Crystal  Case  Functional  Remark  Mixing energy relative to isostructural NbWS4 and NbWTe4 sheets [meV/atom]
NbWTe3S  sheet  PW91  doubtful: it includes the strain energy of another functional's geometry  30.17
NbWTeS3  sheet  DFT-LDA  -  10.29
NbWTe2S2  sheet  PET-OMAD-S (machine-learned potential)  -  -14.13